Formula & System & Functional & Remark & Bader charge of Si (ground state) [e] & Bader charge of Si (with the core hole, counting its charge) [e] \\
\hline
Si(100)-(2×1), with one OH and one H on each dimer, and every OH on the same side of the row & surface Si atom (bonded to 3 Si, and to O of the adsorbate; 1.5 Å below the adsorbate-free surface's top heavy atom) beside reacted acetone (turned into C3H7O (with H from the slab, on Si)), coverage 0.85 per nm² & r2SCAN on r2SCAN+rVV10 geometries & other products may be lower & 0.96 & -0.23 \\